| formula | symmetry | functional | result |
|---|---|---|---|
| YO(OH) | P21/m | r²SCAN | shear modulus μ 60.4 GPa; elastic modulus 154 GPa; Poisson's ratio ν 0.28; mass density 4.58 g/cm3; bulk modulus 116 GPa; AU 0.39 |
| Sr2ScCrO6 | C2/m | r²SCAN+U | energy above the convex hull 60 meV atom⁻¹; mass density 5.07 g/cm3 |